First-principles data

[Fe(NH$_3$)$_4$(H$_2$O)$_2$]2+ in water, octahedral, S = 2 by B3LYP-D4/C-PCM with 12 explicit outer waters (remark: a species may have a lower form) => average bond distance between iron and ammine nitrogen 2.207 angstrom, mean Fe–O(aqua) distance 2.253 angstrom, number of hydrogen bonds donated to outer-sphere water molecules 7, number of HOH···solute hydrogen bonds from the outer waters 1
[Fe(NH$_3$)$_2$(OH)(H$_2$O)$_3$]2+ in water, spin-5/2 octahedral complex by B3LYP-D4/C-PCM with 12 explicit outer waters => average bond distance between iron and ammine nitrogen 2.148 angstrom, ⟨r(Fe–O$_{OH}$)⟩ 1.870 angstrom, mean Fe–O(aqua) distance 2.133 angstrom, number of hydrogen bonds donated to outer-sphere water molecules 10, number of HOH···solute hydrogen bonds from the outer waters 4